First-principles data

LAK on r²SCAN geometries predicts that c-Si (Fd-3m) at a substitutional As doping level of 9.2×10²⁰ cm⁻³ (atomic fraction 1.85%) (periodic neutral impurities, r2SCAN lattice of the undoped host, spin-orbit coupling neglected) (remark: not checked against measurements) has a band velocity at E_F normalised to the undoped value after correction for band folding by the dopant array of 0.98, a spectral weight of the unfolded band at the Fermi surface of 95 %, a proportion of the band's wavefunction weight on As sites at E = E_F of 5.2 % and a pre-doping band weight on the replaced atom at E_F of 1.9 %.

HSE06 on r²SCAN geometries gives 1/3[-12-10](10-10) slip in hexagonal Ge (No. 194) (interplanar spacing 2.31 Å at the slip plane) (remark: not checked against measurements; the cell has little or no gap) a γ_us (normal relaxation only) of 1581 mJ/m².

HSE06 ΔSCF on r²SCAN geometries predicts that a Zn atom (neighbours O at 1.86, 2.00, 2.02 and 2.05 Å; nearest metal Zn at 3.01 Å) in amorphous InZnO_x (In/Zn = 1/1) (no defects, quench #1) (remark: not checked against measurements; a learned potential made the glass) has a Zn 2p XPS binding energy shift vs. the mean over Zn atoms in the defect-free film of -0.32 eV.

transition-state theory on ωB97M-V//r²SCAN+rVV10 gives the reaction [C2F3O2]* + Mo(CO)6 → [C2F3O2]Mo(CO)5* + CO at a full inhibitor layer of CF3COOH (bound by CF3COOH + OH* → C2O2F3* + H2O; 3.6 per nm²), less one molecule per cell, on amorphous Al2O3 surface bearing 7.2 OH groups per nm² (1.11 nm² supercell, gas pressure 10 Pa) (remark: not checked against measurements; one patch of a glass that a learned potential made; the slab has a lower form; with estimated vibrations) an activation energy for reaction out of the adsorbed state from the Arrhenius equation at 250 °C of 1.49 eV, a log10 of the surface reaction rate constant relative to the adsorbed state, k in s⁻¹, T = 250 °C of -1.3, a decadic logarithm of the reverse reaction rate constant, k in s⁻¹, at 250 °C of 11.6 and a log10 of the reaction probability at 250 °C of -7.8.

r²SCAN+rVV10 gives the reaction SiH4(g) → SiH3* + H* (dissociative adsorption) at the two atoms of one dimer (bare Ge and bare Ge) on bare Si0.75Ge0.25(001)-2×1 surface, epitaxially strained to silicon (−1.0%) (2.36 nm² surface cell) (remark: one random arrangement of the alloy) a new Si-Ge bond length in the product of 2.37 angstrom and a new H-Ge bond length in the product of 1.54 angstrom.

PBEsol on rescaled r²SCAN geometries (VASP) predicts that substitutional Bi on the Si site at the (111) extrinsic stacking fault in cubic Si (No. 227) (charge state +1, relative to its bulk site) (remark: not checked against measurements) has an E_seg (cubic stacking, 1.2 Å from the fault midplane) of 0.009 eV and a segregation energy in a hexagonally stacked layer 2.0 Å from the fault centre of -0.068 eV.

harmonic transition-state theory on rev-vdW-DF2 gives the elementary step AlBrCl* + * → AlBr* + Cl* on Al3Ta(110) with Al termination (remark: this method missed its lab check on barriers) a log10 k_fwd (s⁻¹) at 200 °C of 7.1, a log10 k_fwd (s⁻¹) at 300 °C of 8.0 and a log10 k_fwd (s⁻¹) at 400 °C of 8.7.

LAK on r²SCAN geometries predicts that an O atom (bonded to 1 In, 1 Ga and 2 Zn; 2.51 Å from the defect) at an O vacancy holding two H (charge +2; as one H on metal and a hydroxyl; the missing O was bonded to 2 In and 2 Ga; nearest metals Ga at 1.8 Å, In at 2.0 Å, Ga at 2.4 Å, In at 2.6 Å and In at 3.7 Å) in InGaZnO4 quenched into the amorphous state at 270 K ps⁻¹ (remark: such values missed their lab check; a learned potential made the glass) has a C_Q (e²qQ/h) of ¹⁷O of 4.26 MHz.

r²SCAN+rVV10 predicts that HfO2 (Pca2₁) doped with Ce at 12.5% of the cation sublattice (no applied stress, one SQS realization with cell contents Hf28Ce4O64) has an average QTAIM atomic charge of Ce of 2.41 e, an average QTAIM atomic charge of Hf of 2.73 e and an average QTAIM atomic charge of O of -1.35 e.

detailed balance with unit sticking on r²SCAN+rVV10//rev-vdW-DF2 gives TaCl5 adsorbed on the N-terminated (10-11) surface of ε-TaN (remark: the same calculation in rev-vdW-DF2 missed its lab check on binding energies) a log10 of the desorption rate constant in s⁻¹ at 200 °C of -30.1, a log10 of the desorption rate constant in s⁻¹ at 300 °C of -21.9 and a log10 of the desorption rate constant in s⁻¹ at 400 °C of -16.1.

r2SCAN meta-GGA gives a C interstitial (C_i) in β-Si3N4 (No. 176) (charge +1, C1 symmetry, local vibrational mode: the 2nd highest of 2, mostly of atoms other than the defect's C, in a phonon gap) (remark: may lie within the host's longitudinal optical band) a mode kinetic energy fraction on N at 1.53 Å from the defect's C of 0.42, a proportion of the vibrational mode's kinetic energy localised on the carbon of the defect of 0.06, a mode kinetic energy fraction on N at 1.36 Å from the defect's C of 0.05 and a squared amplitude of the normalized mass-weighted eigenvector on a Si atom 1.82 Å from the defect C of 0.03.

r²SCAN with semicore states predicts that an O atom (bonded to 4 Ga at 1.85 to 2.06 Å) in amorphous Ga2O3 (no defects, quench #3) (remark: such values missed their lab check; a learned potential made the glass) has a C_Q (e²qQ/h) of ¹⁷O of 3.17 MHz.

harmonic transition-state theory on optB88-vdW//rev-vdW-DF2 predicts that the surface reaction TiI4* + SiCl3* ⟶ TiI3* + SiCl3I* on the Si-terminated C54-TiSi2(111) slab (remark: the same calculation in rev-vdW-DF2 missed its lab check on barriers; close to its periodic image, so may depend on the cell's size; only an estimate, as no saddle converged; further bonds break past the saddle) has a 200 °C forward rate constant per site at unit coverages, log10(k/s⁻¹) of 5.2, a 300 °C forward rate constant per site at unit coverages, log10(k/s⁻¹) of 6.4, a 400 °C forward rate constant per site at unit coverages, log10(k/s⁻¹) of 7.3 and a lg(k_rev/s⁻¹) at 300 °C, site-normalised, unit coverages of 10.2.

r2SCAN meta-GGA predicts that self-trapped holes (a peroxide at charge +2) in amorphous In-Ga oxide (In:Ga = 1:2) (on atoms within a few Å of an O site at the top of the valence band, originally bonded to Ga at 1.95 Å, In at 2.14 Å, In at 2.23 Å) (remark: a learned potential made the glass; not checked against measurements, and a related check on crystals missed; one site in one model) has a (2+/0) thermodynamic transition level below the conduction band edge of 1.29 eV and a (2+/0) thermodynamic transition level above the valence band edge of 0.54 eV.

LAK on r²SCAN geometries predicts that an O atom (bonded to 3 Ga; 2.97 Å from the defect) at an O vacancy holding two H (charge 0; as two H on metals; the missing O was bonded to 1 In, 2 Ga and 1 Zn; nearest metals Ga at 1.8 Å, Ga at 2.1 Å, In at 2.1 Å, Zn at 2.6 Å and Zn at 3.6 Å) in amorphous In-Ga-Zn-O (In:Ga:Zn = 1:2:1) (remark: such values missed their lab check; a learned potential made the glass) has a C_Q (e²qQ/h) of ¹⁷O of 5.42 MHz.

r2SCAN meta-GGA predicts that an O atom (neighbours Zn at 1.88 Å (which has 3 O), Zn at 1.94 Å (4 O), In at 2.03 Å (6 O); 3.02 Å from the defect) at an O vacancy (charge 0; the missing O was bonded to 1 In and 3 Zn; nearest metals Zn at 1.5 Å, Zn at 1.6 Å, In at 2.0 Å, Zn at 3.1 Å and Ga at 3.6 Å) in amorphous In-Ga-Zn-O (In:Ga:Zn = 2:1:2) (remark: such values missed their lab check; a learned potential made the glass) has a C_Q (e²qQ/h) of ¹⁷O of 4.46 MHz and a η (EFG) of 0.71.